Compound  Symmetry  Functional  Result
Ga2PoSe4  I4/m  r2SCAN+rVV10  hole mass (in the ab plane) 1.0 m_e; hole mass (along c) 0.60 m_e
VSrTeO₆  P-31c, #163  r2SCAN  hole mass (in the ab plane) 5.2 m_e
TiSmNaO$_{4}$  P4/nmm, no. 129  r2SCAN  hole mass (in the ab plane) 3.6 m_e; hole mass (along c) 27 m_e
AuMgNaTe$_{2}$  P2/c, no. 13  r2SCAN+rVV10  hole mass (at 5° from the normal to the ab plane) 0.39 m_e; hole mass (along b) 0.55 m_e; hole mass (at 5° from a) 1.7 m_e
TcNaCsI$_{6}$  P312, no. 149  r2SCAN+rVV10  hole mass (in the ab plane) 10 m_e; hole mass (along c) 30 m_e
NbCsOBr$_{4}$  C2, no. 5  r2SCAN+rVV10  hole mass (at 9° from [101]) 2.1 m_e; hole mass (along b) 4.3 m_e; hole mass (at 17° from [10−1]) 5.1 m_e
W$_{2}$EuKO$_{8}$  C2/c, no. 15  r2SCAN  hole mass (at 2° from the normal to the bc plane) 6.2 m_e; hole mass (along b) 11 m_e; hole mass (at 2° from c) 13 m_e
CdHF  Fmmm, no. 69  r2SCAN+rVV10  hole mass (along c) 0.12 m_e; hole mass (along a) 0.77 m_e; hole mass (along b) 1.4 m_e